{"compound": "amorphous InGaZnO4 of low density (4.75 g/cm³)", "system": "O atom (bonded to 2 In, 1 Ga and 1 Zn; 3.90 Å from the defect) at interstitial H (charge -1; as H on metal; nearest metals In at 1.8 Å, Ga at 2.8 Å, In at 3.1 Å, In at 3.1 Å and Zn at 3.2 Å)", "method": "r2SCAN", "remark": "such values missed their lab check; a learned potential made the glass; usually not the lowest form at this charge", "C_Q(¹⁷O) [MHz]": -2.31, "quadrupolar asymmetry parameter η_Q": 0.83}